First-principles data

GaF₃(01-12) surface at a six-coordinate site, reaction Ga* + 3 F* + 3 C2H6(g) → Ga vacancy + Ga(C2H5)3(g) + 3 HF(g) at a top Ga atom (originally bonded to 6 F), in-plane supercell area: 2.01 nm2 by rev-vdW-DF2//r2SCAN+rVV10 (remark: r2SCAN+rVV10 missed its lab check on which materials etch) -> energy of the overall reaction per atom removed 6.61 eV
bulk MnCl2 [R-3m], etch reaction MnCl2(s) + 2 CH3CN(g) → MnCl2(CH3CN)2(g) by ωB97M-V//r2SCAN+rVV10 (remark: only r2SCAN+rVV10 has a lab check's verdict) -> energy of the overall reaction per atom removed 0.92 eV
amorphous ZrF4, reaction Zr* + 4 F* + 2 HBr(g) → Zr vacancy + ZrF2Br2(g) + 2 HF(g) at a top Zr atom (originally bonded to 6 F), 1.39 nm² cell by ωB97M-V//r2SCAN+rVV10 (remark: r2SCAN+rVV10 missed its lab check on which materials etch; one site of one small amorphous model) -> energy of the overall reaction per atom removed 3.40 eV
W(110) slab with an adatom, reaction W* + CO(g) → W(CO)(g) at the added W atom (originally bonded to 4 W), in-plane supercell area: 1.77 nm2 by r2SCAN+rVV10 (remark: not checked against measurements) -> energy of the overall reaction per atom removed 5.83 eV
ScF3(100) at its fivefold site, reaction Sc* + 3 F* + PEt3(g) → Sc vacancy + ScF3(PEt3)(g) at a top Sc atom (originally bonded to 5 F), 1.62 nm² cell by RPBE//r2SCAN+rVV10 (remark: not checked against measurements; includes a rearrangement of the surface; the vacancy's form may be peculiar to r2SCAN+rVV10) -> energy of the overall reaction per atom removed 3.52 eV
β-ZrF₄ (-111) facet, reaction Zr* + 4 F* + 4 CH3OH(g) → Zr vacancy + Zr(OCH3)4(g) + 4 HF(g) at a top Zr atom (originally bonded to 6 F), in-plane supercell area: 1.80 nm2 by RPBE//r2SCAN+rVV10 (remark: r2SCAN+rVV10 missed its lab check on which materials etch) -> energy of the overall reaction per atom removed 2.65 eV
crystalline CoO [Fm-3m], etch reaction CoO(s) + 2 H(Me2amd)(g) → Co(Me2amd)2(g) + H2O(g) (Me2amd = N,N'-dimethylacetamidinate) by RPBE//r2SCAN+rVV10 (remark: only r2SCAN+rVV10 has a lab check's verdict; another spin state is close in energy) -> energy of the overall reaction per atom removed 0.21 eV
BaF₂(111), reaction Ba* + 2 F* + 2 CH3OH(g) → Ba vacancy + Ba(OCH3)2(g) + 2 HF(g) at a top Ba atom (originally bonded to 7 F), in-plane supercell area: 1.48 nm2 by ωB97M-V//r2SCAN+rVV10 (remark: r2SCAN+rVV10 missed its lab check on which materials etch) -> energy of the overall reaction per atom removed 7.70 eV
alpha-AlF₃ (01-12) slab with one surplus AlF₃ formula unit on the surface, reaction Al* + 3 F* + en(g) → AlF3(en)(g) (en = ethylenediamine) at the added Al atom (originally bonded to 5 F), in-plane supercell area: 1.92 nm2 by ωB97M-V//r2SCAN+rVV10 (remark: not checked against measurements) -> energy of the overall reaction per atom removed 1.22 eV
crystalline ZrO₂ [P21/c], etch reaction ZrO2(s) + 4 CH3COOH(g) → Zr(CH3COO)4(g) + 2 H2O(g) by RPBE//r2SCAN+rVV10 (remark: only r2SCAN+rVV10 has a lab check's verdict) -> energy of the overall reaction per atom removed -0.02 eV
bulk PbF2 [Fm-3m], etch reaction PbF2(s) + 2 H(Me2amd)(g) → Pb(Me2amd)2(g) + 2 HF(g) (Me2amd = N,N'-dimethylacetamidinate) by HSE06-D3(BJ)//r2SCAN+rVV10 (remark: only r2SCAN+rVV10 has a lab check's verdict) -> energy of the overall reaction per atom removed 2.84 eV
crystalline FeCl₂ [C2/m], etch reaction FeCl2(s) + 2 pyridine(g) → FeCl2(py)2(g) (py = pyridine) by r2SCAN+rVV10 -> energy of the overall reaction per atom removed -0.49 eV
FeF3(01-12) at its fivefold site, reaction Fe* + 3 F* + 2 Hhfac(g) → Fe vacancy + FeF(hfac)2(g) + 2 HF(g) at a top Fe atom (originally bonded to 5 F), 1.33 nm² cell by ωB97M-V//r2SCAN+rVV10 (remark: r2SCAN+rVV10 missed its lab check on which materials etch) -> energy of the overall reaction per atom removed 3.66 eV
clean MgO(100), reaction Mg* + 2 HCl(g) + 2 N2H4(g) → Mg vacancy holding 2 H + MgCl2(N2H4)2(g) at a top Mg atom (originally bonded to 5 O), in-plane supercell area: 1.41 nm2 by ωB97M-V//r2SCAN+rVV10 (remark: not checked against measurements) -> energy of the overall reaction per atom removed -1.59 eV
LaCl3(10-10), reaction La* + 3 Cl* + iPrOH(g) → La vacancy + LaCl2(OiPr)(g) + HCl(g) at a top La atom (originally bonded to 8 Cl), 1.96 nm² cell by ωB97M-V//r2SCAN+rVV10 (remark: r2SCAN+rVV10 missed its lab check on which materials etch) -> energy of the overall reaction per atom removed 5.84 eV
ZnF₂(110), reaction Zn* + 2 F* + 2 CF3COOH(g) → Zn vacancy + Zn(CF3COO)2(g) + 2 HF(g) at a top Zn atom (originally bonded to 5 F), in-plane supercell area: 1.65 nm2 by rev-vdW-DF2//r2SCAN+rVV10 (remark: r2SCAN+rVV10 missed its lab check on which materials etch) -> energy of the overall reaction per atom removed 2.79 eV
fluorinated (110)-oriented rutile SnO₂ with a surface fluorine concentration of 9.3 atoms nm⁻², reaction Sn* + 4 F* + 2 SiI4(g) → Sn vacancy + SnF2I2(g) + 2 SiFI3(g) at a top Sn atom (originally bonded to 5 O and 1 F), in-plane supercell area: 1.29 nm2 by HSE06-D3(BJ)//r2SCAN+rVV10 (remark: r2SCAN+rVV10 missed its lab check on which materials etch; sensitive to the slab's thickness) -> energy of the overall reaction per atom removed 3.36 eV
Ni(111) slab with an adatom, reaction Ni* + 2 HCl(g) + 2 pyridine(g) → NiCl2(py)2(g) + H2(g) (py = pyridine) at the added Ni atom (originally bonded to 3 Ni), in-plane supercell area: 1.30 nm2 by r2SCAN+rVV10 (remark: not checked against measurements; a structure isn't fully relaxed; another spin state is close in energy) -> energy of the overall reaction per atom removed -2.94 eV
crystalline CaF₂ [Fm-3m], etch reaction CaF2(s) + 2 PMe3(g) → CaF2(PMe3)2(g) by ωB97M-V//r2SCAN+rVV10 (remark: only r2SCAN+rVV10 has a lab check's verdict) -> energy of the overall reaction per atom removed 3.01 eV
CdF2(111), reaction Cd* + 2 F* + 2 SiCl4(g) → Cd vacancy + CdCl2(g) + 2 SiFCl3(g) at a top Cd atom (originally bonded to 7 F), 1.50 nm² cell by ωB97M-V//r2SCAN+rVV10 (remark: r2SCAN+rVV10 missed its lab check on which materials etch) -> energy of the overall reaction per atom removed 1.94 eV
YF₃(010), reaction Y* + 3 F* + 3 SiI4(g) → Y vacancy + YI3(g) + 3 SiFI3(g) at a top Y atom (originally bonded to 8 F), in-plane supercell area: 1.66 nm2 by ωB97M-V//r2SCAN+rVV10 (remark: r2SCAN+rVV10 missed its lab check on which materials etch) -> energy of the overall reaction per atom removed 5.23 eV
CoCl₂(10-14) with one added CoCl₂ unit, reaction Co* + 2 Cl* + C2H6(g) → CoCl(C2H5)(g) + HCl(g) at the added Co atom (originally bonded to 4 Cl), in-plane supercell area: 1.49 nm2 by HSE06-D3(BJ)//r2SCAN+rVV10 (remark: r2SCAN+rVV10 missed its lab check on which materials etch; another spin state is close in energy) -> energy of the overall reaction per atom removed 3.40 eV
crystalline Cu₂O [Pn-3m], etch reaction 1/2 Cu2O(s) + H(Me2amd)(g) → Cu(Me2amd)(g) + 0.5 H2O(g) (Me2amd = N,N'-dimethylacetamidinate) by RPBE//r2SCAN+rVV10 (remark: only r2SCAN+rVV10 has a lab check's verdict) -> energy of the overall reaction per atom removed 1.94 eV
crystalline SrF₂ [Fm-3m], etch reaction SrF2(s) + 2 CF3COOH(g) → Sr(CF3COO)2(g) + 2 HF(g) by rev-vdW-DF2//r2SCAN+rVV10 (remark: only r2SCAN+rVV10 has a lab check's verdict) -> energy of the overall reaction per atom removed 3.24 eV
crystalline CuBr [F-43m], etch reaction CuBr(s) + HCl(g) → CuCl(g) + HBr(g) by ωB97M-V//r2SCAN+rVV10 (remark: only r2SCAN+rVV10 has a lab check's verdict) -> energy of the overall reaction per atom removed 2.61 eV
bulk InF3 [R-3c], etch reaction InF3(s) + 3 Htfac(g) → In(tfac)3(g) + 3 HF(g) (tfac = trifluoroacetylacetonate) by HSE06-D3(BJ)//r2SCAN+rVV10 (remark: only r2SCAN+rVV10 has a lab check's verdict) -> energy of the overall reaction per atom removed 1.61 eV